Compound; Space group; Theory; Result
tetragonal Ag1 Ti2; I4/mmm; r²SCAN; average Ag Bader charge -1.00 e
monoclinic Ni1 Se3 Sn1 Ti1; P2₁/m; r2SCAN+rVV10; "average Ni Bader charge 0.10 e; average Ti Bader charge 1.67 e; average Sn Bader charge 0.84 e; average Se Bader charge -0.87 e"